rev-vdW-DF2 on r2SCAN+rVV10 geometries predicts that the reaction Si-CH3 + H2S → Si-SH + CH4 of one molecule with one Si-CH3 bond in OSG network (SiCOH) of composition Si27C18O45H54 with 1.5 silicon atoms per CH3 group (at one 1.84 Å bond picked as typical, with the attacked Si bonded to 3 O and 1 C, and the leaving C to 3 H and 1 Si at angles of 111°, 111° and 111° to the bond) (remark: not checked against measurements; the glass is a bond-switching model) has a pre-reactive complex energy relative to the separated reactants (free molecule and empty glass) of -0.04 eV.

rev-vdW-DF2 on r2SCAN+rVV10 geometries gives the reaction Hf-N + H2O → Hf-OH + H-N of one molecule with one Hf-N bond in a-Hf2Si2O5N2 (at one 2.08 Å bond picked as typical, with the attacked Hf bonded to 5 O and 2 N, and the leaving N to 1 Si and 2 Hf at angles of 106° and 122° to the bond) (remark: not checked against measurements; a learned potential made the glass; other bonds change too; the search is unsure in glasses with a metal) a pre-reactive complex energy relative to the separated reactants (free molecule and empty glass) of -0.68 eV.

r2SCAN+rVV10 gives the reaction Al-O + H2O → Al-OH + H-O of one molecule with one Al-O bond in a-Al2O3 (at one 1.95 Å bond picked as typical, with the attacked Al bonded to 5 O, and the leaving O to 3 Al at angles of 98° and 121° to the bond) (remark: not checked against measurements; a learned potential made the glass; other bonds change too; the search is unsure in glasses with a metal; includes a lasting rearrangement of the glass) a pre-reactive complex energy relative to the separated reactants (free molecule and empty glass) of -0.19 eV.

r2SCAN on r2SCAN+rVV10 geometries gives the reaction P=O + NH3 → P(NH2)-OH of one molecule with one P=O bond in BPSG (Si28B6P4O75 model, Si:B:P = 14:3:2) (at one 1.45 Å bond picked as typical, with the attacked P bonded to O at 1.45, O at 1.57, O at 1.57 and O at 1.60 Å, and the double bond's O to 1 P) (remark: not checked against measurements; the glass is a bond-switching model; other bonds change too) a pre-reactive complex energy relative to the separated reactants (free molecule and empty glass) of 0.52 eV.

r2SCAN on r2SCAN+rVV10 geometries gives the reaction Si-O + HF → Si-F + H-O of one molecule with one Si-O bond in amorphous SiO2 of low density (at one 1.62 Å bond picked as typical, with the attacked Si bonded to 4 O, and the leaving O to 2 Si at an angle of 125° to the bond) (remark: not checked against measurements; the glass is a bond-switching model) a pre-reactive complex energy relative to the separated reactants (free molecule and empty glass) of -0.01 eV.

r2SCAN+rVV10 gives the reaction Ti-O + NH3 → Ti-NH2 + H-O of one molecule with one Ti-O bond in amorphous TiO2 (at one 1.78 Å bond picked for a low transition state, with the attacked Ti bonded to 5 O, and the leaving O to 2 Ti at an angle of 131° to the bond) (remark: not checked against measurements; a learned potential made the glass; the search is unsure in glasses with a metal) a pre-reactive complex energy relative to the separated reactants (free molecule and empty glass) of -0.60 eV.

r2SCAN+rVV10 gives the reaction Si-Si + H2O → Si-OH + H-Si of one molecule with one Si-Si bond in silicon-rich hydrogenated amorphous silicon nitride (SiN:H) with 13% H (modelled as Si52N56H16) (at one 2.58 Å bond picked as typical, with the attacked Si bonded to 3 N and 1 Si, and the leaving Si to 3 N and 1 Si at angles of 100°, 117° and 123° to the bond) (remark: not checked against measurements; the glass is a bond-switching model) a pre-reactive complex energy relative to the separated reactants (free molecule and empty glass) of 0.19 eV.

r2SCAN+rVV10 gives the reaction Si-Si + NH3 → Si-NH2 + H-Si of one molecule with one Si-Si bond in hydrogenated amorphous silicon carbide (SiC:H) with 42% H (modelled as Si40C44H60) (at one 2.47 Å bond picked for a low transition state, with the attacked Si bonded to 3 C and 1 Si, and the leaving Si to 3 C and 1 Si at angles of 101°, 110° and 119° to the bond) (remark: not checked against measurements; the glass is a bond-switching model) a pre-reactive complex energy relative to the separated reactants (free molecule and empty glass) of 0.73 eV.

PBE0-D3(BJ) on r2SCAN+rVV10 geometries predicts that the reaction Hf-O + H2O → Hf-OH + H-O of one molecule with one Hf-O bond in amorphous HfAl2O5 (at one 3.89 Å bond picked for a low transition state and for a low product, with the attacked Hf bonded to 6 O, and the leaving O to 1 Al and 2 Hf at angles of 64°, 67° and 134° to the bond) (remark: not checked against measurements; a learned potential made the glass; other bonds change too; the search is unsure in glasses with a metal; counted from a lower form of the glass) has a pre-reactive complex energy relative to the separated reactants (free molecule and empty glass) of -1.04 eV.

r2SCAN on r2SCAN+rVV10 geometries gives the reaction Ga-O + H2O → Ga-OH + H-O of one molecule with one Ga-O bond in a-Ga2O3 (at one 1.89 Å bond picked for a low transition state, with the attacked Ga bonded to 5 O, and the leaving O to 3 Ga at angles of 103° and 118° to the bond) (remark: not checked against measurements; a learned potential made the glass; other bonds change too; the search is unsure in glasses with a metal) a pre-reactive complex energy relative to the separated reactants (free molecule and empty glass) of -0.39 eV.

r2SCAN+rVV10 predicts that the reaction Si-C + HF → Si-F + H-C of one molecule with one Si-C bond in hydrogen-free a-SiOC containing 9 at.% carbon (Si42C10O64 cell) (at one 1.98 Å bond picked for a low product, with the attacked Si bonded to 3 O and 1 C, and the leaving C to 4 Si at angles of 108°, 108° and 120° to the bond) (remark: not checked against measurements; the glass is a bond-switching model) has a pre-reactive complex energy relative to the separated reactants (free molecule and empty glass) of -0.61 eV.

PBE0-D3(BJ) on r2SCAN+rVV10 geometries gives the reaction Si-O + H2O → Si-OH + H-O of one molecule with one Si-O bond in a-ZrSiO4 (at one 1.64 Å bond picked as typical, with the attacked Si bonded to 4 O, and the leaving O to 1 Si and 2 Zr at angles of 113° and 132° to the bond) (remark: not checked against measurements; a learned potential made the glass; other bonds change too; the search is unsure in glasses with a metal) a pre-reactive complex energy relative to the separated reactants (free molecule and empty glass) of -0.93 eV.